Computed values

At the r²SCAN level, a Zn atom (bonded to 4 O at 1.93 to 2.04 Å) in InGaZnO4 in a low-density amorphous state at 5.24 g/cm³ (defect-free, melt-quenched sample 4) (remark: such values missed their lab check; a learned potential made the glass) shows a ⁶⁷Zn quadrupolar coupling constant C_Q of 17.5 MHz and a η (EFG) of 0.77.